formula  space group  case  functional  remark  conduction-band effective mass [m₀]
InGa2P3  #8  +2.25% uniaxial deformation along [100]  DFT-PBEsol  -  0.10
GeSiN2O  #8  ε_biax = -0.5% in the (001) plane  DFT-PBEsol  -  0.45
ferroelectric lithium niobate  -  +2% uniaxial deformation along [11-20]  DFT-PBE  -  1.15
Sr2MnTeO6  #87  -  DFT-r2SCAN  not the ground state  0.55
trigonal K1.5Na0.5SeO4  -  uniaxial [1-100] strain of +3%, laterally clamped  SCAN  -  0.56
AgHgPS3  #9  -  DFT-r2SCAN  -  0.54
hexagonal lithium peroxide  #194  +0.5% uniaxial deformation along [11-20]  DFT-PBEsol  -  0.90
zinc sulfate (ZnSO4)  #216  pressurized to 1.5 GPa  DFT-PBEsol  -  0.51
TiSiC2  #160  uniaxial [11-20] strain of +1.6%, laterally clamped  GLLB-SC  doubtful: the k-points may have missed a band edge, or a crossing of bands  1.11
ScInGa2O6  #146  -  DFT-PBEsol  -  0.30
Cs2InBiF6  Fm-3m  -  AM05  -  0.45
Na2CO3  C2/m  +1% biaxial strain in the (010) plane  DFT-r2SCAN  -  0.62